Cs4H3F in Pm-3m
functional: PBEsol
electron effective mass: 0.42 mₑ

alpha-BeO
functional: TASK
electron effective mass: 0.57 mₑ

CuAu-ordered GaAlN2 in P-4m2, +0.8% (001) biaxial strain
functional: LDA
electron effective mass: 0.28 mₑ

MgZnO2 in P-6m2, -3% biaxial (0001) strain at constant perpendicular cell length
functional: PBEsol
electron effective mass: 0.26 mₑ

chalcopyrite LiGaTe2, at 0.5 GPa
functional: PBEsol
electron effective mass: 0.48 mₑ

InAlP2 in P3m1, -4.5% biaxial strain in the (0001) plane
functional: SCAN
electron effective mass: 0.36 mₑ

CsNaS in P4/nmm
functional: r2SCAN
electron effective mass: 0.63 mₑ

wurtzite AlN in P63mc
functional: PBEsol+D3(BJ)
electron effective mass: 0.30 mₑ

CsCl-type CsBr in Pm-3m
functional: r2SCAN+D3(BJ)
electron effective mass: 0.32 mₑ

MgHgS2 in P-4m2, -2% (001) biaxial strain
functional: PBE+D3
electron effective mass: 0.16 mₑ

TiSiC2 in P3m1
functional: LDA
remark: doubtful
electron effective mass: 0.24 mₑ

ZrSiC2 in R3m, uniaxially strained by +1.5% along [0001]
functional: mBJ
electron effective mass: 0.54 mₑ

NaCl-type BaTe, +2% biaxial (110) strain at constant perpendicular cell length
functional: mBJ
remark: doubtful
electron effective mass: 0.44 mₑ

half-Heusler LuPdSb
functional: LAK
electron effective mass: 0.49 mₑ

KYTe2 in R-3m, on the lattice of KLaTe2
functional: LDA
electron effective mass: 0.50 mₑ

CaAlSiH in P3m1, same cell size and shape as SrAlSiH
functional: PBEsol
remark: doubtful: the gap is so narrow that the bands may be inverted
electron effective mass: 0.24 mₑ